First-principles data

rhombohedral CuInSn<sub>3</sub>S<sub>8</sub> (space group #160), (10-11) surface by r2SCAN+rVV10 (remark: may be polar) => E<sub>surf</sub> 0.59 J/m^2
rhombohedral magnesium metagermanate (space group #161), (10-10) surface by r2SCAN => E<sub>surf</sub> 1.58 J/m^2
trigonal TiV<sub>3</sub>C<sub>2</sub>As<sub>2</sub> (space group #156), (01-12) surface by PBEsol => E<sub>surf</sub> 2.14 J/m^2
monoclinic SnGeO<sub>4</sub> (space group #14), (10-1) surface by r2SCAN => E<sub>surf</sub> 1.25 J/m^2
tetragonal Hf<sub>2</sub>NbGe<sub>2</sub> (space group #127), (111) surface by r2SCAN => E<sub>surf</sub> 2.10 J/m^2
triclinic silver lead pyrophosphate (space group #2), (-111) surface by r2SCAN => E<sub>surf</sub> 0.36 J/m^2
cubic PdIn<sub>2</sub> (space group #225), (111) surface by r2SCAN+rVV10 => E<sub>surf</sub> 1.02 J/m^2
tetragonal MgInGaO<sub>4</sub> (space group #91), (211) surface by r2SCAN (remark: may be polar) => E<sub>surf</sub> 1.60 J/m^2
orthorhombic GdHgCd<sub>2</sub> (space group #63), (110) surface by r2SCAN (remark: perhaps lowered by a distortion) => E<sub>surf</sub> 0.79 J/m^2
tetragonal Co2TmGe2(104) slab (space group I4/mmm, tetragonal) by r2SCAN => E<sub>surf</sub> 1.38 J/m^2
orthorhombic TbFeAl (space group #38), (100) surface by r2SCAN => E<sub>surf</sub> 1.56 J/m^2
cubic polonium dioxide (space group #225), (110) surface by r2SCAN (remark: perhaps lowered by a distortion) => E<sub>surf</sub> 0.58 J/m^2
orthorhombic dichromium boride, (101) surface by r2SCAN => E<sub>surf</sub> 3.19 J/m^2
Hf2In (space group I4/mcm), (103) surface by r2SCAN => E<sub>surf</sub> 1.59 J/m^2
orthorhombic Sc<sub>3</sub>PN (space group #62), (111) surface by r2SCAN => E<sub>surf</sub> 1.52 J/m^2
rhombohedral Ca<sub>2</sub>Mg<sub>2</sub>Al<sub>15</sub> (space group #166), (01-15) surface by r2SCAN => E<sub>surf</sub> 0.81 J/m^2
A15 Nb3Sn (space group Pm-3n), (100) surface by r2SCAN => E<sub>surf</sub> 2.05 J/m^2
monoclinic Ba<sub>15</sub>SrO<sub>4</sub>F<sub>24</sub> (space group #8), (22-1) surface by r2SCAN => E<sub>surf</sub> 0.45 J/m^2
Ag16Cu8IrP7Se32 (space group P1), (10-1) surface by r2SCAN => E<sub>surf</sub> 0.25 J/m^2
rhombohedral KYTe<sub>2</sub> (space group #166), (10-14) surface by r2SCAN => E<sub>surf</sub> 0.31 J/m^2
cubic Ni<sub>2</sub>VGa (space group #225), (110) surface, non-spin-polarized by r2SCAN => E<sub>surf</sub> 1.99 J/m^2
hexagonal LaNi<sub>3</sub>Cu<sub>2</sub> (space group #191), (10-11) surface, non-spin-polarized by PBEsol => E<sub>surf</sub> 1.87 J/m^2
K2Dy4Cu4Se9 (space group C2/m), (001) surface by r2SCAN => E<sub>surf</sub> 0.41 J/m^2
AlB2-type manganese diboride (space group #191), (10-11) surface by r2SCAN => E<sub>surf</sub> 1.74 J/m^2
monoclinic WMoNiP<sub>3</sub> (space group #12), (001) surface, non-spin-polarized by r2SCAN (remark: perhaps lowered by a distortion) => E<sub>surf</sub> 1.71 J/m^2
monoclinic NaHf<sub>3</sub>N<sub>4</sub> (space group #12), (31-1) surface by r2SCAN => E<sub>surf</sub> 1.36 J/m^2
orthorhombic Y<sub>6</sub>Al<sub>3</sub>O (space group #36), (001) surface by r2SCAN => E<sub>surf</sub> 1.04 J/m^2
Zr5Sb3O (space group P63/mcm), (10-12) surface by r2SCAN => E<sub>surf</sub> 1.06 J/m^2
inverse perovskite Sc<sub>3</sub>AlC, (100) surface by PBEsol => E<sub>surf</sub> 1.56 J/m^2
pyrite-type PtP2 (space group Pa-3), (100) surface by r2SCAN => E<sub>surf</sub> 1.60 J/m^2
tetragonal V<sub>5</sub>GeSi<sub>2</sub> (space group #140), (112) surface by r2SCAN => E<sub>surf</sub> 2.37 J/m^2
tetragonal Ni<sub>6</sub>InSi (space group #123), (113) surface, non-spin-polarized by LDA => E<sub>surf</sub> 2.11 J/m^2